First-principles data

At the HSE06 on r2SCAN geometries level, a Ga atom (bonded to 5 O; 3.81 Å from the defect) at interstitial H (charge +1; as a hydroxyl; nearest metals Zn at 2.5 Å, Zn at 2.5 Å, In at 2.6 Å, In at 2.8 Å and In at 3.1 Å) in amorphous InGaZnO<sub>4</sub> (a-InGaZnO<sub>4</sub>) (remark: such values missed their lab check; a learned potential made the glass; includes a lasting rearrangement of the glass) shows a ⁷¹Ga quadrupolar coupling constant C_Q of -13.3 MHz.